Simulation summary

[r2SCAN+U] harmunite (calcium ferrite), (101) surface plane, top layer O (out of FeO), then O, Fe (out of FeO) and Ca: sphere-integrated magnetic moment of the topmost iron atoms = 3.86 Bohr magnetons
[DFT (r2SCAN)] AgPd(SO4)2 (space group C2/m), (101) surface, ending in 4 O over S: sphere-integrated magnetic moment of the topmost palladium atoms = 0.53 Bohr magnetons
[DFT (r2SCAN)] Ti5Se4 (titanium selenide) (space group I4/m), (110) surface plane, top layer Se, then Ti: sphere-integrated magnetic moment of the topmost titanium atoms = 0.90 Bohr magnetons
[r2SCAN+U] CoZnP2O7 (010) surface (space group P21/c), top layer Zn, then Co: sphere-integrated magnetic moment of the topmost cobalt atoms = 2.53 Bohr magnetons
[r2SCAN+rVV10] β-ReCl4 (space group P2/c), (010) surface, ending in Cl over Cl: sphere-integrated magnetic moment of the topmost rhenium atoms = 1.26 Bohr magnetons
[DFT (r2SCAN)] Ag2CrO6P (20-1) surface (space group C2/m), top layer 2 Ag, then O: sphere-integrated magnetic moment of the topmost chromium atoms = 0.80 Bohr magnetons
[DFT (r2SCAN)] Gd8Sn3O8 (gadolinium tin oxide) (space group C2/m), (100) surface plane, top layer a half layer of Sn, then O: sphere-integrated magnetic moment of the topmost gadolinium atoms = 6.83 Bohr magnetons
[DFT (r2SCAN)] Sr3CaRhO6 (strontium calcium rhodium oxide) (space group R-3c), (11-20) surface plane, top layer 2 Sr, then 2 O: sphere-integrated magnetic moment of the topmost rhodium atoms = 0.52 Bohr magnetons
[DFT (r2SCAN)] Gd2ZnO4 (gadolinium zinc oxide) (space group C2/m), (100) surface plane, top layer O, then O and Gd: sphere-integrated magnetic moment of the topmost gadolinium atoms = 6.83 Bohr magnetons
[r2SCAN+U] spinel MnFe2O4 (space group Fd-3m), (100) surface, ending in half a plane of Mn over 2 O: sphere-integrated magnetic moment of the topmost manganese atoms = 3.92 Bohr magnetons, sphere-integrated magnetic moment of the topmost iron atoms = 3.84 Bohr magnetons
[r2SCAN+U] Mn2Na3SbO6 (131) surface (space group C2/m), top layer O, then Na3Mn2SbO4: sphere-integrated magnetic moment of the topmost manganese atoms = 4.05 Bohr magnetons
[DFT (r2SCAN)] BaAg2VS4 (space group I222), (001) surface, ending in Ag over 2 S: sphere-integrated magnetic moment of the topmost vanadium atoms = 0.82 Bohr magnetons
[r2SCAN+U] CrAlMnO4 spinel (110) surface (space group Imma), top layer a half layer of Mn, then 2 O: sphere-integrated magnetic moment of the topmost manganese atoms = 4.04 Bohr magnetons, sphere-integrated magnetic moment of the topmost chromium atoms = 2.36 Bohr magnetons
[DFT (r2SCAN)] rocksalt manganese mononitride (210) surface (space group Fm-3m), top layer MnN, then MnN: sphere-integrated magnetic moment of the topmost manganese atoms = 3.60 Bohr magnetons
[DFT (r2SCAN)] V7Sn intermetallic (space group I4/mmm), (101) surface plane, top layer a half layer of Sn, then V: sphere-integrated magnetic moment of the topmost vanadium atoms = 1.72 Bohr magnetons
[DFT (r2SCAN)] V4Zn5 intermetallic (space group I4/mmm), (100) surface plane, top layer 2 Zn, then V: sphere-integrated magnetic moment of the topmost vanadium atoms = 1.24 Bohr magnetons
[DFT (r2SCAN)] LiCa3OsO6 (lithium calcium osmium oxide) (space group R-3c), (01-12) surface plane, top layer a half layer of LiCa, then O: sphere-integrated magnetic moment of the topmost osmium atoms = 1.26 Bohr magnetons
[r2SCAN+U] Rb2LiVCl6 (rubidium lithium vanadium chloride) (space group C2/m), (010) surface plane, top layer 2 Cl, then Rb2LiVCl2: sphere-integrated magnetic moment of the topmost vanadium atoms = 1.73 Bohr magnetons
[DFT (r2SCAN)] FeNb4S8 (iron niobium sulfide) (space group P63/mmc), (10-11) surface plane, top layer a half layer of Fe, then 2 S, 2 S and 4 Nb: sphere-integrated magnetic moment of the topmost iron atoms = 3.03 Bohr magnetons
[r2SCAN+rVV10] CeTl2P2S7 (10-2) surface (space group P21/c), top layer Tl, then S: sphere-integrated magnetic moment of the topmost cerium atoms = 0.98 Bohr magnetons
[DFT (r2SCAN)] NiIrF6 (nickel iridium fluoride) (space group P-31c), (10-12) surface plane, top layer 2 F, then 2 F: sphere-integrated magnetic moment of the topmost nickel atoms = 1.62 Bohr magnetons, sphere-integrated magnetic moment of the topmost iridium atoms = 0.52 Bohr magnetons
[DFT (r2SCAN)] YSc5In6 intermetallic (space group Immm), (123) surface plane, top layer YSc5In6, then YSc5In6: sphere-integrated magnetic moment of the topmost scandium atoms = 0.39 Bohr magnetons
[DFT (r2SCAN)] CaFe2Si2 (space group I4/mmm), (103) surface, ending in Fe over Si: sphere-integrated magnetic moment of the topmost iron atoms = 2.57 Bohr magnetons
[DFT (r2SCAN)] Ce2CoSi3 (cerium cobalt silicide) (space group P6/mmm), (10-10) surface plane, top layer a half layer of Ce, then 2 Si: sphere-integrated magnetic moment of the topmost cerium atoms = 0.95 Bohr magnetons, sphere-integrated magnetic moment of the topmost cobalt atoms = 1.19 Bohr magnetons
[r2SCAN+U] MnAlF5 (manganese aluminum fluoride) (space group Cmcm), (001) surface plane, top layer a half layer of AlF, then 2 F: sphere-integrated magnetic moment of the topmost manganese atoms = 4.17 Bohr magnetons
[r2SCAN+U] NASICON-type MnTi4P6O24 (01-12) surface, top layer P, then 2 O: sphere-integrated magnetic moment of the topmost manganese atoms = 4.12 Bohr magnetons
[DFT (r2SCAN)] Co3Si (cobalt silicide) (space group P63/mmc), (10-11) surface plane, top layer CoSi, then 2 Co: sphere-integrated magnetic moment of the topmost cobalt atoms = 1.72 Bohr magnetons
[DFT (r2SCAN)] PdPt2 (space group I4/mmm), (101) surface, ending in half a plane of Pd over Pt: sphere-integrated magnetic moment of the topmost palladium atoms = 0.00 Bohr magnetons, sphere-integrated magnetic moment of the topmost platinum atoms = 0.00 Bohr magnetons
[r2SCAN+U] 6H-Ru2NiBa3O9 (0001) surface, top layer a half layer of Ni, then BaO3: sphere-integrated magnetic moment of the topmost nickel atoms = 1.49 Bohr magnetons, sphere-integrated magnetic moment of the topmost ruthenium atoms = 1.29 Bohr magnetons
[r2SCAN+rVV10] U(P2S6)2 (space group I41/a), (100) surface, ending in PS over S: sphere-integrated magnetic moment of the topmost uranium atoms = 1.89 Bohr magnetons
[DFT (r2SCAN)] SrIrTeO6 (space group P312), (0001) surface, ending in half a plane of IrTe over 3 O: sphere-integrated magnetic moment of the topmost iridium atoms = 0.33 Bohr magnetons
[r2SCAN+U] AlVO3 (aluminum vanadium oxide) (space group P-1), (001) surface plane, top layer V, then 3 O: sphere-integrated magnetic moment of the topmost vanadium atoms = 1.30 Bohr magnetons